Formula	Space group	System	Method	Remark	Result
monoclinic Si8C5Ge3	Cm	uniaxially strained by +2.4% along [001], zero transverse strain	r2SCAN	doubtful	energy difference ΔE with respect to the unstrained lattice 6.586 meV atom⁻¹
tetragonal TiZrBa2O6	P4/mmm	uniaxial [110] strain of +1.2%	MACE-MPA-0+D3(BJ) (machine-learned potential)	-	energy difference ΔE with respect to the unstrained lattice 1.495 meV atom⁻¹; uniaxial stress σ (positive in tension) 2.826 GPa